monoclinic VZrO4 in P2/c; r²SCAN+U; electron mass in a direction 39° away from the perpendicular to the b–c plane 5.5 m_e; electron effective mass me* at 39° from c 8.3 m_e; electron effective mass me* along the b direction 13 m_e
trigonal InCu2YO4 in P-3m1; r2SCAN; elastic constant C11 185 GPa; elastic constant C12 75.4 GPa; elastic constant C13 100 GPa; elastic constant C33 312 GPa; elastic constant C44 15.5 GPa; elastic constant C14 -1.8 GPa
tetragonal Rh2TaTi in P4/mmm; r2SCAN; DOS at EF with SOC 0.40 per eV per atom; cohesive energy with SOC 6.34 eV per atom
orthorhombic Cs3IO5 in Cmcm; r2SCAN; compression modulus 29 GPa
TaNbIrPd in Pmmm; r2SCAN; atomic volume 16 Å^3/atom
Y2ZnRhO6 in P21/c; r2SCAN; shortest Rh–O distance 1.98 Å; shortest Zn–O distance 2.06 Å; shortest Y–O distance 2.24 Å
orthorhombic Fe2Er3Ge3 in Cmcm; r2SCAN; Bader volume averaged over Er sites 16.7 Å³; Bader volume averaged over Fe sites 16.1 Å³; Bader volume averaged over Ge sites 23.5 Å³
tetragonal InAuHfMg in P4mm; r2SCAN; occupation n_5d per Hf atom 3.2; barycentre of the filled part of the Hf 5d band referenced to the Fermi energy -2.22 eV; occupation n_5d per Au atom 9.6; barycentre of the filled part of the Au 5d band referenced to the Fermi energy -5.35 eV; occupation n_5s per In atom 1.2; barycentre of the filled part of the In 5s band referenced to the Fermi energy -6.00 eV